Within DFT-PBEsol, MgScGa (P31m) is found to have a density of states within about 0.4 eV of the Fermi level of 0.440 states/eV per atom. Within DFT-r2SCAN, a neutral Al-on-Cu antisite (next to 8 Al, 3 Cu and 3 Ni) in orthorhombic CoNi2Cu3Al6 (Cmmm) (calculated in a cell of 24 atoms) is found to have a density of states within about 0.4 eV of the Fermi level of 0.226 states/eV per atom, a spin polarisation near the Fermi level of -14.38 %, a net spin moment of the cell of 1.332 μB and a largest spin moment on one atom of 0.799 μB. Si-site Ge (8-fold site) in tetragonal Sc2Pt4AlSi3 (P-4m2) (substitution level 1/12) was studied in DFT-HSE06, where its density of states within about 0.4 eV of the Fermi level equals 0.383 states/eV per atom. Ag-site Cd in cubic SrPd4Ag (F-43m) (doped with 25% cadmium) was studied in OFR2, where its density of states within about 0.4 eV of the Fermi level equals 0.618 states/eV per atom.